compound, case, theory, remark, work function change upon coating [eV]
Cu(100) (clean surface), "ordered monolayer of the amine C4H11N (R-NH2 → RNH2*, R = butyl), 3.94 molecules per nm², 1 per cell", rev-vdW-DF2, this kind of calculation missed its lab check; such changes were mostly too negative, -2.40